HSE03 run on monoclinic MoWO5 [Pm] finished: theoretical band gap = 0.00 eV
PBE+rVV10L run on cubic Ta3Fe [Fm-3m] finished: density of states within about 0.4 eV of the Fermi level = 0.802 states/eV per atom
r²SCAN run on MgZnGeO4 [C2/m], N substituting for O (site 1 of 3), 12.5% N finished: net spin moment of the cell = 1 μB, largest spin moment on one atom = 0.466 μB
GGA-PBE run on trigonal Li3LaCSe [P3m1] finished: volume = 16.1 Å³ per atom
r²SCAN run on scheelite-type YAsO4(001) surface, film thickness 11.1 Å finished: ionization potential = 7.70 eV
GGA-PBEsol run on chalcopyrite MgGeAs2 finished: lattice constant a = 5.974 Å, lattice constant c = 11.06 Å, density = 4.152 g/cm³, mean distance to the nearest neighbour = 2.484 Å, shortest distance between two atoms = 2.440 Å
HSE06@PBE run on wurtzite BN(11-20) surface, film thickness 3.8 Å finished: electron affinity = 3.52 eV [measured: BN (cubic, F-43m): electron affinity = -0.3 eV]
PET-MAD-S 1.6+D3(BJ) (machine-learned potential) run on hexagonal KMo3Se3 [P6_3/m], neutral molybdenum vacancy (VMo), 28-atom supercell, elemental reference states finished: formation energy = 1.61 eV
AM05 run on alpha-PbF2 [Pnma] finished: theoretical band gap = 4.30 eV [measured: PbF2 (CaF2 type, Fm-3m): band gap = 5.0 eV (approximate)]
r²SCAN+D3(BJ)-ATM run on 6H-ZnS [P63mc], (10-10) surface, 4.4 Å film (remark: doubtful: it includes the strain energy of another functional's geometry) finished: surface energy = 0.99 J/m²
GGA-PBEsol run on orthorhombic HfTiTaNbB8 [Pmmm] finished: volume = 9.1 Å³ per atom
GGA-PBE run on tetragonal GaSb(100) surface [I-4m2], film thickness 8.2 Å finished: work function = 4.41 eV [measured: GaSb (F-43m): work function = 4 eV (single crystal, (100) face, p-type)]
LDA run on 2H-LiNbS2(11-20) surface [P6_3/mmc], film thickness 6.7 Å finished: electron affinity = 4.09 eV
GGA-PBE run on trigonal TiSiC2(11-20) surface [P3m1], film thickness 4.9 Å finished: ionization potential = 4.06 eV
LDA run on monoclinic Sc4AlInN6 [Cm] finished: energy of mixing from Sc2InN3 and Sc2AlN3 in the C2/m structure = 0.645 meV/atom
r²SCAN run on rhombohedral ordered Ta0.5Nb0.5C(11-20) surface [R-3m], film thickness 7.9 Å finished: surface energy = 3.41 J/m²